We ran r²SCAN on a Ba₃(CO₃)Cl₄(001) slab in Pnma (top layer Cl, then Ba) and found that its depth of empty surface states below the conduction band minimum is 0.20 eV and its mean in-plane tensile surface stress is 0.4 N/m.
We ran r2SCAN+U on the (31-2) surface of Mg4NiO5 in C2/m (ending in Mg4NiO5 over Mg4NiO5) and found that its depth of empty surface states below the conduction band minimum is 0.72 eV and its mean in-plane tensile surface stress is 3.5 N/m.
When the (100) surface of TlH2PO4 in P21/c (ending in half a plane of H over O) is calculated with r²SCAN, the depth of empty surface states below the conduction band minimum is 0.29 eV and the mean in-plane tensile surface stress is 0.1 N/m.
We ran r²SCAN on a juangodoyite Na₂Cu(CO₃)₂(001) slab (top layer NaO, then CO) and found that its depth of empty surface states below the conduction band minimum is 0.16 eV and its mean in-plane tensile surface stress is -0.1 N/m.
When an AgCuCrF₆(110) slab in C2/c (top layer Cu (out of CuCrF), then 2 F (out of 3 F), F (out of 3 F), CrF (out of CuCrF) and F) is calculated with r2SCAN+U, the depth of empty surface states below the conduction band minimum is 0.64 eV and the mean in-plane tensile surface stress is 0.1 N/m.
When a BaCuSF(100) slab in P4/nmm (top layer BaCuSF, then BaCuSF) is calculated with r²SCAN, the depth of empty surface states below the conduction band minimum is 0.22 eV and the mean in-plane tensile surface stress is -0.4 N/m.
When a Cu₂SiSe₃(010) slab in Cc (top layer CuSiSe₂, then CuSe) is calculated with r²SCAN, the depth of empty surface states below the conduction band minimum is 0.22 eV and the mean in-plane tensile surface stress is 1.1 N/m.
We ran r²SCAN on the (2-21) surface of Ca4HfN4 in P-1 (ending in Ca4HfN4 over Ca4HfN4) and found that its depth of empty surface states below the conduction band minimum is 0.91 eV and its mean in-plane tensile surface stress is 0.2 N/m.